## Ir1 Ni3 Ti4 (P4/mmm, tetragonal)
SCAN results
remark: doubtful: it includes the strain energy of another functional's geometry
formation energy: -0.6 eV/atom

## Ir2Cu (I4/mcm)
LDA results
remark: doubtful: it includes the strain energy of another functional's geometry
formation energy: 0.4 eV/atom

## PtSTe (P-6m2)
MACE-MPA-0 (machine-learned potential) results
remark: doubtful: it includes the strain energy of another functional's geometry
formation energy: 0.1 eV/atom

## cristobalite-type BAsO$_{4}$
WC results
formation energy: -1.7 eV/atom

## Pb4 Se3 Sn1 Te2 (Cm, monoclinic)
PW91 results
remark: doubtful: it includes the strain energy of another functional's geometry
formation energy: -0.5 eV/atom

## Ba1 O1 Sr1 Te1 (P4/mmm, tetragonal)
PBE results
formation energy: -1.7 eV/atom

## IrPdGeSi (Pmn21)
r2SCAN results
remark: doubtful: it includes the strain energy of another functional's geometry
formation energy: -0.5 eV/atom

## Ge2 Si1 (Cmcm, orthorhombic)
rVV10 results
remark: doubtful: it includes the strain energy of another functional's geometry
formation energy: 0.0 eV/atom